Calculated properties

the gas-phase reaction MoO2(acac)2 → MoO(acac)2 + O, acac: acetylacetonate by r2SCAN-D4//PBE0-D3(BJ) (remark: not checked against measurements; a ground state's spin is unsure) → reaction enthalpy at 298 K 581.7 kJ/mol
the gas-phase reaction SiI3OH → SiI2O + HI by r2SCAN-D4//PBE0-D3(BJ) (remark: not checked against measurements) → reaction enthalpy at 298 K 236.5 kJ/mol
gas-phase reaction Al(N(CH3)2)F2 → AlF2 + N(CH3)2 by ωB97M(2)//PBE0-D3(BJ) (remark: not checked against measurements) → reaction enthalpy at 298 K 389.3 kJ/mol
gas-phase reaction CH3C(O)OH + SiH(OSiH3)3 → H2 + Si(OSiH3)3(OC(O)(CH3)), second reactant: a molecular model of a hydride; surface modeled: silica by r2SCAN-D4//ωB97X-D3(BJ) (remark: not checked against measurements) → reaction enthalpy at 298 K -113.9 kJ/mol
vapor-phase conversion of NbCl<sub>5</sub> and SiH<sub>2</sub>Cl<sub>2</sub> into NbHCl<sub>4</sub> and SiHCl<sub>3</sub> by exchange of ligands by ωB97M-V//ωB97X-D3(BJ) (remark: not checked against measurements) → reaction enthalpy at 298 K -1.2 kJ/mol, Gibbs energy of reaction at 100 °C and 1 bar -4.9 kJ/mol, Gibbs energy of reaction at 200 °C and 1 bar -6.2 kJ/mol, Gibbs energy of reaction at 300 °C and 1 bar -7.5 kJ/mol, Gibbs energy of reaction at 400 °C and 1 bar -8.8 kJ/mol
the gas-phase reaction SnH3(OiPr) → SnH2 + iPrOH by CCSD(T)//PBE0-D3(BJ) (remark: not checked against measurements) → reaction enthalpy at 298 K 90.3 kJ/mol
vapor-phase conversion of Ti(CH<sub>3</sub>)Cl<sub>3</sub> and BH<sub>3</sub> into TiHCl<sub>3</sub> and BH<sub>2</sub>CH<sub>3</sub> by exchange of ligands by CCSD(T)//ωB97X-D3(BJ) (remark: not checked against measurements) → reaction enthalpy at 298 K 9.1 kJ/mol
gas-phase reaction Al(CH3CH(CH3)O)I2 → Al(CH3CHO)I2 + CH3 by r2SCAN-D4//PBE0-D3(BJ) (remark: not checked against measurements) → reaction enthalpy at 298 K 326.6 kJ/mol
gas-phase ligand-exchange pathway from Ni(tmeda)Cl<sub>2</sub> + AlH<sub>3</sub> to NiH(tmeda)Cl + AlH<sub>2</sub>Cl, tmeda: tetramethylethylenediamine by r2SCAN-D4//ωB97X-D3(BJ) (remark: not checked against measurements; a ground state's spin is unsure) → reaction enthalpy at 298 K 0.1 kJ/mol
vapor-phase conversion of MoI<sub>4</sub> and Al(CH<sub>3</sub>)<sub>3</sub> into Mo(CH<sub>3</sub>)I<sub>3</sub> and Al(CH<sub>3</sub>)<sub>2</sub>I by exchange of ligands by ωB97M-V//ωB97X-D3(BJ) (remark: not checked against measurements) → reaction enthalpy at 298 K -36.1 kJ/mol, Gibbs energy of reaction at 100 °C and 1 bar -45.3 kJ/mol, Gibbs energy of reaction at 200 °C and 1 bar -48.7 kJ/mol, Gibbs energy of reaction at 300 °C and 1 bar -52.2 kJ/mol, Gibbs energy of reaction at 400 °C and 1 bar -55.8 kJ/mol
vapor-phase conversion of GaF<sub>3</sub> and BH<sub>3</sub> into GaHF<sub>2</sub> and BH<sub>2</sub>F by exchange of ligands by r2SCAN-D4//ωB97X-D3(BJ) (remark: not checked against measurements) → reaction enthalpy at 298 K -97.0 kJ/mol
the gas-phase reaction Sc(MeCp)3 → ScH(MeCp)2 + cyclo[C(CH2)CHCHCHCH] by ωB97M(2)//PBE0-D3(BJ) (remark: not checked against measurements) → reaction enthalpy at 298 K 234.5 kJ/mol
the gas-phase abstraction SiHCl3 + O → SiCl3 + OH by CCSD(T)//ωB97X-D3(BJ) → reaction enthalpy at 298 K -36.2 kJ/mol
gas-phase reaction SiI2 → SiI + I by rev-vdW-DF2//PBE0-D3(BJ) → reaction enthalpy at 298 K 275.4 kJ/mol
gas-phase reaction vtms → Si(CH2)(CH3)2 + C2H4, vtms: vinyltrimethylsilane, SiC5H12 by PBE0-D3(BJ) (remark: not checked against measurements) → reaction enthalpy at 298 K 225.8 kJ/mol, reaction entropy at 298 K and 1 bar 150 J/(mol K)
gas-phase reaction HfCl3(O2CH) → HfHCl3 + CO2 by ωB97M(2)//PBE0-D3(BJ) (remark: not checked against measurements) → reaction enthalpy at 298 K 177.7 kJ/mol